Crystal	Symmetry	Case	Functional	Remark	Result
orthorhombic Zr$_{2}$ZnN	Cmcm	-	PBEsol	-	bulk modulus 153 GPa
tetragonal Hf$_{2}$Ti$_{4}$In$_{2}$C	I4/mmm	(101) surface, slab thickness = 9.8 Å	r²SCAN	-	work function 4.4 eV
rhombohedral La$_{2}$GeI$_{2}$	R$\bar{3}$m	substitutional Te impurity at the I site (TeI), 7.14% Te-doped	rev-vdW-DF2	doubtful	net spin moment of the cell 0.206 μB; largest spin moment on one atom 0.011 μB
tetragonal VRu$_{2}$Ni	P4/mmm	-	r²SCAN	-	volume 13 Å³ per atom
cubic IrCoGa$_{2}$	Fm$\bar{3}$m	neutral Ir on the Co site (IrCo), 32-site supercell	PBEsol+DMFT	-	largest lasting moment of a d shell in the paramagnet 0.407 μB; largest instantaneous moment of a d shell 1.429 μB
monoclinic CoPS$_{3}$	C2/m	sheet, 1L nanosheet	r2SCAN+rVV10	-	density of states within about 0.2 eV of the Fermi level 0.464 states/eV per atom
tetragonal Mo$_{2}$CoNi	I4/mmm	neutral vacant Co site (VCo), relative to the pure elements, supercell of 32 atoms	r2SCAN+rVV10	doubtful: it includes the strain energy of another functional's geometry	formation energy 2.3 eV
CeTeCl	-	(001) film, about 8 Å thick, with Se for the outermost Te	PBEsol+SOC	-	density of states within about 0.2 eV of the Fermi level 2.651 states/eV per atom; largest spin moment on one atom 0.939 μB; largest orbital moment on one atom, in size 1.021 μB
CaRh2Ge2	I4/mmm	Zr substituting for Ca, 1 in 5	r²SCAN	-	substitution energy 1.0 eV
orthorhombic ordered SnSi$_{1.5}$Ge$_{0.5}$C$_{2}$	Imm2	(010) surface, slab thickness = 6.9 Å	mBEEF	-	calculated band gap 0.0 eV
orthorhombic BeZnS$_{2}$	Pmn2$_{1}$	(010) surface, slab thickness = 14.5 Å	PET-MAD-S 1.6 (machine-learned potential)	-	surface energy 0.6 J/m²
monoclinic TiAl$_{3}$	C2/m	substitutional Zr impurity at the Ti site (ZrTi), 1-in-9 replacement	MS-B86bl	doubtful: it includes the strain energy of another functional's geometry	substitution energy 0.2 eV
TiAu2	I4/mmm	Mg substituting for Au, 25% Mg	PBEsol	doubtful: the cells may differ in a second way, such as a distortion that only some of them made, so their differences needn't come from the stated change	lattice constant a 3.421 Å; lattice constant c 8.553 Å; mean distance from the doped site to its 10 nearest neighbours 2.851 Å; change in volume per atom 1.248 %
orthorhombic La$_{4}$Lu$_{2}$IrTe$_{2}$	Amm2	-	PBEsol	-	mean distance from Lu to its 2 nearest neighbours 3.219 Å
Pb3SnS3Se	R3m	(11-20) surface, 4.2 Å film	HSE06	-	electron affinity 3.0 eV
MgLa2RhO6	P21/c	(010) surface, 8.4 Å film	PBEsol	-	density of states within about 0.2 eV of the Fermi level 0.447 states/eV per atom; spin polarisation near the Fermi level -68.87 %; largest spin moment on one atom 0.502 μB